Simulation summary

r²SCAN gives orthorhombic BaSi2O2N2 (Cmc21) (remark: elastically unstable) an elastic modulus c11 of 234 GPa, an elastic modulus c12 of 33.4 GPa, an elastic modulus c13 of 53.7 GPa, an elastic modulus c22 of 169 GPa, an elastic modulus c23 of 53.0 GPa and an elastic modulus c33 of 288 GPa.
r²SCAN gives V6FeRu (Cmmm) a calculated Eg of 0.00 eV.